Q: What does r2SCAN give for tetragonal LaNiGa5 (space group P4/mmm, #123)?
A: The V/N is 18.7 Å³ per atom.

Task: estimate the r2SCAN result for tetragonal Ti4IrAl5 (space group P4/mmm, #123).
Answer: DOS near E_F (about ±0.2 eV) 0.749 states/eV per atom

Q: What does PBEsol give for Au2AlFeO4 (space group R-3m) (remark: doubtful)?
A: The elastic stiffness coefficient c44 is 38.90 GPa, the ν_H is 0.364, the longitudinal wave velocity of the polycrystalline aggregate is 5.240 km s⁻¹, the S-wave velocity of the polycrystalline material is 2.425 km s⁻¹ and the θ_D from the mean sound velocity is 366.6 K.

Q: What does LDA give for quaternary Heusler CrFeCoGe (space group F-43m) (-0.8% biaxial strain in the (001) plane)?
A: The V/N is 10.8 Å³ per atom.

Q: What does r²SCAN-L give for trigonal Cs2NiTeO6 (space group P-3m1, #164)?
A: The m_e* is 5.16 m_e.

Q: What does r2SCAN give for trigonal Nb2Mo2CN3 (space group P3m1, #156) (at 1.5 GPa)?
A: The V/N is 10.6 Å³ per atom.

Q: What does PET-MAD-S 1.6 (machine-learned potential) give for rhombohedral SnGeSc4Te8 (space group R3m, #160)?
A: The elastic stiffness coefficient c44 is 6.71 GPa, the ν_H is 0.387, the longitudinal wave velocity of the polycrystalline aggregate is 3.295 km s⁻¹, the S-wave velocity of the polycrystalline material is 1.415 km s⁻¹ and the θ_D from the mean sound velocity is 148.0 K.

Task: estimate the AM05 result for rhombohedral NbVRu3Sn2 (space group R3m, #160).
Answer: computed electronic band gap 0.00 eV

Q: What does PET-OMat-S (machine-learned potential) give for orthorhombic WV2C (space group Cmcm, #63)?
A: The Hill shear modulus is 141.2 GPa, the Hill-averaged Young's modulus is 364.8 GPa, the ν_H is 0.292, the longitudinal wave velocity of the polycrystalline aggregate is 6.674 km s⁻¹, the S-wave velocity of the polycrystalline material is 3.617 km s⁻¹ and the θ_D from the mean sound velocity is 533.0 K.

Q: What does rev-vdW-DF2 give for monoclinic GaBiS (space group C2/m, #12) (-0.5% biaxial strain in the (100) plane)?
A: The DOS near E_F (about ±0.2 eV) is 0.050 states/eV per atom, the E_strain is 0.297 meV atom⁻¹ and the mean in-plane stress σ_∥ (positive = tensile) is -0.268 GPa.

Task: estimate the r2SCAN result for Ni3AgCuGa3 (space group Pmm2) (at 4 GPa).
Answer: maximum first-shell bond length around copper 2.708 Å and ΔV/V -2.634 %

Task: estimate the LDA result for Pt7Al (space group Fm-3m) (at 6 GPa) (remark: doubtful).
Answer: DOS near E_F (about ±0.2 eV) 1.012 states/eV per atom

Task: estimate the rVV10 result for trigonal HfWSe4 (space group P-3m1, #164).
Answer: elastic stiffness coefficient c44 15.69 GPa and ν_H 0.228

Q: What does EAM (force field) give for tetragonal Ta4W5 (space group I4/mmm, #139) (remark: without LO-TO splitting)?
A: The highest-frequency Γ mode without LO–TO splitting is 189 cm-1.

Q: What does HSE06 give for orthorhombic GaAl3P2As2 (space group Amm2, #38)?
A: The V/N is 21.7 Å³ per atom.

Q: What does HSE06 give for hexagonal Hf3Zr3FeBi2 (space group P-62m, #189) (remark: doubtful: it includes the strain energy of another functional's geometry)?
A: The E_form is -0.24 eV/atom.